Calculated properties

wurtzite MgSe / r2SCAN meta-GGA / crystal density: 3.26 g/cm³ / energy above the convex hull of competing phases: -728 meV per atom / E<sub>coh</sub> per atom: 3.59 eV/atom; vs measured: MgSe (phase not stated): cohesive energy 662 kJ/mol (heats of formation); MgSe (rock salt, Fm-3m): density 4.21 g/cm³